DFT results

We ran r2SCAN with independent particles and r2SCANh's gap, at 1550 nm on LaScNb6O12 [P-31m] (gap: own, wavelength: 1550, thickness: 500) and found that its refractive index n at 1550 nm (below the direct band gap) is 2.90 and its birefringence Δn at 1550 nm for a photon energy below the direct gap is 0.858.